Simulation summary

According to r²SCAN+rVV10, K₃TaTe₄ (#62) has an E_form of -0.94 eV per atom.

At the r2SCAN level, La₂AcNi₆B₆C₃(011) surface (#69) (nonmagnetic calculation) shows a work function Φ of 3.29 eV.

According to r2SCAN, NiPd₂Te₂ (#150) has an atomic volume of 20.3 Å³/atom.

At the optB88-vdW level, InSnTe₃ (#11) shows a mass density of 6.33 g/cm3, an energy above the lowest-energy combination of other phases of 33 meV per atom and a N(EF) of 0.39 per eV per atom.

At the r2SCAN level, Fe₇Ni₁₆B₆ (#216) shows an E_form of -0.16 eV per atom.

According to r2SCAN, Ta₁₃O₃₃(10-1) surface (#5) (on: anion) has a CH₃ adsorption energy at an anion site of -0.87 eV.

At the r2SCAN level, MgNiInRhO₆ (#146) shows a largest atomic magnetic moment of 1.01 Bohr magnetons, a saturation magnetization of 0.00 T, an unsigned degree of spin polarisation at EF of 100 % and an energy of the lowest non-ferromagnetic order relative to the ferromagnetic state of 24 meV per magnetic atom.

According to r2SCAN, the (001) surface of Ca9In3O2 (C2/m) has an Ead (intact N₂, r2SCAN) of -0.75 eV.

According to PBEsol, CaRh₃Zn₂ (#191) has an E_form of -0.31 eV per atom.

According to HSE06, NaSr₂GdSn₁₂O₁₆ (#6) has a computed band gap of 2.34 eV.

According to r²SCAN+rVV10, MgZnBeTe₃ (#169) has an atomic volume of 27.6 Å³/atom.

At the r2SCAN level, MgCdB (#164) shows a mass density of 5.35 g/cm3, an energy above the lowest-energy combination of other phases of 28 meV per atom, a cohesion energy of 3.09 eV per atom and a N(EF) of 0.25 per eV per atom.